First-principles data

PBEsol on r2SCAN geometries gives a single interstitial La atom in a-Ni60Nb40 (relaxed from the largest voids, mean over sites) (remark: not checked against measurements; a learned potential made the glass) an incorporation energy with respect to bulk La of 1.79 eV. rev-vdW-DF2 predicts that H2O2* dissociation to 2 OH* on Rh(111) pre-covered with 6.0 Cl atoms/nm² (1.01 nm² cell) (remark: this method missed its lab check on clean surfaces' barriers; the saddle has no imaginary mode on a rigid slab; any barrier to entering the layer is left out; the saddle is mainly another motion than the bond's breaking) has an ETS relative to the gas-phase reactant of -0.56 eV. r²SCAN gives an In atom (bonded to 5 O; 3.31 Å from the defect) at an O vacancy (charge +2; the missing O was bonded to 1 In and 3 Zn; nearest metals Zn at 2.0 Å, Zn at 2.2 Å, Zn at 2.5 Å, In at 2.6 Å and In at 3.3 Å) in amorphous oxide of In and Zn in the atomic ratio 1:5 (remark: not checked against measurements; a learned potential made the glass; without the cell's charged background, about 0.2 eV higher per unit of positive charge; with the core hole its sign may differ) an initial-state In 1s binding energy relative to the average for indium in the defect-free film of 0.21 eV and an initial-state In 1s core-level binding energy shift relative to the same atom in the defect-free structure of 0.14 eV. r²SCAN predicts that AlN (F-43m) (in shear on (111) along [-1-12], other stresses relaxed) has a minimum acoustic wave modulus ρv_min² (14% shear strain) of 16.3 GPa and a minimum acoustic wave modulus ρv_min² (17.5% shear strain) of 3.6 GPa. r2SCAN with a full core hole gives the mean spectrum of 8 random O atoms in amorphous oxide of In and Zn in the atomic ratio 1:3 (defect-free, quenched sample 7, 1 eV broadening, energy scale calibrated to ZnO's measured peak) (remark: not checked against measurements; a learned potential made the glass) an oxygen K-shell absorption cross-section σ at the spectrum's only peak of 0.95 Mb. r2SCAN+rVV10 gives a rearranged, otherwise clean β-Si3N4(0001) slab with HF adsorbed at an areal density of 2.7 nm⁻² (1.50 nm² cell) (remark: a rebuilt layer, which a real surface needn't reach; from a provisional projection) a mean H-N ICOHP for added H bonded to 1 N of -8.82 eV and a mean hydrogen–nitrogen bond order (ICOBI) for added hydrogen bound to 1 N of 0.85. HSE06 gives a tungsten dopant on an indium site in indium(III) phosphide (in its lowest form at each charge) (remark: a doubtful electronic state) a change in defect formation energy at -1.5% volumetric strain under hydrostatic deformation, charge state 0 of -65 meV, a change in defect formation energy at +1.5% volumetric strain under hydrostatic deformation, charge state 0 of 64 meV, a change in defect formation energy at -2% biaxial strain in the (001) plane for charge state 0 of -102 meV, a change in defect formation energy at +2% biaxial strain in the (001) plane for charge state 0 of 63 meV, a change in defect formation energy at -1% strain under uniaxial stress along [110], charge state 0 of -25 meV and a change in defect formation energy at +1% strain under uniaxial stress along [110], charge state 0 of 23 meV. HSE06 predicts that an As vacancy near the Al2O3/cation-terminated In0.5Ga0.5As(001) interface (2.0 Å into the In0.5Ga0.5As from interface 1, the upper cation-terminated (001) face of In0.5Ga0.5As against Al2O3, at a site bonded to 2 Ga + 2 In, Fermi level at the VBM of In0.5Ga0.5As, against grey As) (remark: one site in one model; not checked against measurements) has a ΔHf (q = +3) of 1.75 eV and a ΔHf (q = +2) of 1.97 eV. r2SCAN on HSE06 geometries predicts that a hydrogen–yttrium defect pair (H_i–Y_Hf) in ferroelectric orthorhombic hafnium dioxide (charge -1, spin 1/2, about C1 symmetry, nucleus: Y with 7 O at 2.19 to 2.36 Å and 1 H at 2.39 Å, part of the defect, 2.39 Å from the atom with the most spin) (remark: this charge is never the stable one; the electron may be partly the host's own; the isotropic part lacks core polarization) has an isotropic hyperfine constant a of yttrium-89 of 5.34 MHz and an anisotropic ⁸⁹Y hyperfine parameter b (A∥ = a + 2b) of 0.07 MHz. PBEsol (partly with r2SCAN force constants) + T-matrix and Boltzmann transport gives a scandium dopant on an indium site in c-indium sesquioxide (C2-symmetric In site, charge +2, no free-carrier scattering, 1e20 defects/cm³) (remark: the same calculation in r2SCAN missed its lab check on dopants that give free carriers; the defect's scattering is probably a little low) a decrease in the lattice contribution to the thermal conductivity at room temperature of 12 % and a 1/κ_defective − 1/κ_pristine at room temperature of 11 m K/kW. LAK on r2SCAN geometries predicts that a Ga atom (bonded to 4 O; 3.25 Å from the defect) at an O vacancy (charge +2; the missing O was bonded to 2 In and 1 Ga; nearest metals Ga at 2.0 Å, In at 2.2 Å, In at 2.5 Å, Ga at 3.3 Å and Zn at 3.6 Å) in amorphous In-Ga-Zn oxide (In:Ga:Zn = 2:1:2) (remark: such values missed their lab check; a learned potential made the glass; includes a lasting rearrangement of the glass) has a ⁷¹Ga NMR quadrupolar coupling parameter C_Q of 31.5 MHz. r²SCAN gives a hydroxyl's H at interstitial H (charge +1) in amorphous oxide of In and Ga in the atomic ratio 3:1 (remark: such values missed their lab check, which had only other elements; a learned potential made the glass; some sites aren't minima in HSE06; some sites include a lasting rearrangement of the glass) a magnitude of the ²H NQCC C_Q, 3-site average for O–H groups bound through O to 1 In and 1 Ga of 0.259 MHz. r²SCAN predicts that the recoil ejection of Cl from the surface of (110)-oriented aluminum with 1.1 × 10¹⁴ chlorine atoms/cm² added to its bare surface (kick along the outward normal to the Cl atom, which has 1 Cl-Al bond to the surface and is outermost, 0.90 nm² cell at 0 K) has an interatomic distance in the Cl–Al bond to the surface before momentum transfer of 2.15 Å, a net atomic charge from Bader analysis of the Cl atom about to be kicked of -0.83 e and an average QTAIM charge of the Al atoms directly bonded to it before the impulse of 0.72 e. rev-vdW-DF2 predicts that an ordered monolayer of the thiol C12H10S (R-SH → RS* + H*, R = biphenyl-4-yl, H* on a surface anion) on bare (10-10)-oriented GaN surface (2.43 molecules per nm², 2 per cell) (remark: not checked against measurements) has a grafting energy per molecule from the vapour onto the ungrafted surface (favourable when negative) of -3.45 eV and a reaction energy per unit area relative to the uncoated surface and gas-phase molecules (negative = favorable) of -8.4 eV/nm². LAK on r2SCAN geometries predicts that a Ga atom (neighbours O at 1.83, 1.85, 1.86 and 1.88 Å; nearest metal Zn at 3.01 Å; 6.36 Å from the defect) at an O vacancy holding one H (charge 0; as H on metal; the missing O was bonded to 2 Ga and 2 Zn; nearest metals Zn at 1.8 Å, Ga at 2.1 Å, Zn at 2.6 Å, Ga at 2.8 Å and Zn at 3.1 Å) in amorphous oxide of Ga and Zn in the atomic ratio 1:1 (remark: not checked against measurements; a learned potential made the glass; it may ionize in a larger cell; the isotropic part lacks core polarization; this form is never the stable one in HSE06) has a Ga-69 isotropic HFCC of 65.8 MHz, a principal value of A(⁶⁹Ga) with the smallest magnitude of 65.3 MHz, a ⁶⁹Ga hyperfine principal value (intermediate in magnitude) of 65.8 MHz and a largest-magnitude principal value of the ⁶⁹Ga hyperfine tensor of 66.2 MHz. r2SCAN+rVV10 predicts that the reaction O-Cu(dmap)* + HCOOH → O-Cu(O2CH)* + Hdmap (co-reactant's ligand exchange; following O-H* + Cu(dmap)2 → O-Cu(dmap)* + Hdmap; the grafted Cu is bonded to one O and one OH of the surface; dmap = 1-dimethylamino-2-propoxo) on α-cristobalite SiO2(101) with 4.9 Q3 silanols (single Si-OH) per nm² (1.63 nm² cell) (remark: not checked against measurements; the reference surface relaxed to a lower form) has an adsorption energy before reaction (negative if bound) of -0.91 eV and a reaction energy at the most stable site found, from separated reactants to separated products of 0.86 eV. B2GP-PLYP-D3(BJ)//ωB97X-D3(BJ) gives the gas-phase dissociative electron attachment e⁻ + CoCp(CO)(OH2) → CoCp(CO)⁻ + H2O (remark: not checked against measurements; a ground state's spin is unsure; spin-contaminated) a minimum energy thermochemically required for the reaction at 0 K of -0.67 eV. LDA gives (Zn, Ge)-codoped w-GaN with Zn on 12.5% and Ge on 12.5% of cation sites (stress-free, one quasi-random Ga36Zn6Ge6N48 cell, lowest unconstrained path found for polarization reversal in 48 formula units) (remark: not checked against measurements) an energy barrier to polarisation reversal, ΔEb of 111.3 meV per formula unit. r2SCAN molecular dynamics gives a recoiling P atom in gallium(III) phosphide (F-43m) (bonded to 4 Ga, 144-atom cell at 0 K, kicked about 3° off [100], 52° from pointing at a bonded neighbour, on a line that passes 1.8 Å from the Ga atom 4.2 Å ahead) (remark: not checked against measurements; from the kinematics of one head-on collision with a free atom) a minimum incident H ion energy to transfer the threshold displacement energy (any surviving defect) of 102 eV, a minimum incident He ion energy to transfer the threshold displacement energy (any surviving defect) of 30.8 eV, a minimum incident B ion energy to transfer the threshold displacement energy (any surviving defect) of 16.3 eV, a minimum incident F ion energy to transfer the threshold displacement energy (any surviving defect) of 13.3 eV, a minimum incident Ar ion energy to transfer the threshold displacement energy (any surviving defect) of 12.7 eV and a minimum incident As ion energy to transfer the threshold displacement energy (any surviving defect) of 15.1 eV. HSE06 gives a fluorine–aluminum defect pair (F_i–Al_Zr) in monoclinic zirconium oxide (charge -1, spin 1/2, about C1 symmetry, nucleus: O with 3 Zr at 2.06 to 2.15 Å, 2.49 Å from the atom with the most spin) (remark: this charge is never the stable one) a ¹⁷O principal hyperfine coupling constant (smallest in magnitude) of -0.47 MHz, an oxygen-17 hyperfine interaction tensor eigenvalue with the middle absolute value of -0.62 MHz, a ¹⁷O principal hyperfine coupling constant (largest in magnitude) of -18.5 MHz and a core contribution to the ¹⁷O Fermi contact term of 4.78 MHz. r2SCAN+rVV10//rev-vdW-DF2 gives O adatom on the Mo(110) surface with an initial PF3 areal density of 3.6 nm⁻² (1.12 nm² cell) (remark: the same calculation in rev-vdW-DF2 missed its lab check on clean surfaces) a formation energy relative to H2O(g) and H2(g) of -1.88 eV and a ΔE_ads relative to the clean surface (positive = weaker adsorption) of 0.03 eV. ωB97M-V//r2SCAN+rVV10 predicts that octafluorocyclobutane adsorbed on Si(111), with one Cl on each top Si atom (coverage 0.87 per nm², intact) (remark: not checked against measurements) has an adsorbate binding energy Eb (more negative = stronger binding) of -0.28 eV. PBEsol ΔSCF on r2SCAN+rVV10 geometries gives a Cl atom (in Cl3Hf; bonded to Hf; Cl-Hf 2.30 Å) of the adsorbed product of the step S-H* + HfCl4 → S-HfCl3* + HCl on Ge(100)-(2×1) with every dimer capped by one SH and one H, the SH groups aligned on one side of the row (coverage 0.78 per nm²) (remark: not checked against measurements; the product may have lower forms) a Cl 2p3/2 XPS chemical shift referenced to the Cl atom bonded to Hf in the free HfCl4 molecule of -1.81 eV. ωB97X-D3(BJ) predicts that the transition state of the gas-phase ligand metathesis of SnH3(CH3) with AlH3 yielding SnH4 and AlH2(CH3) (singlet path) has a bond-forming Al···C distance of 2.10 Å and a Mayer bond order of the forming Al-C bond of 0.66.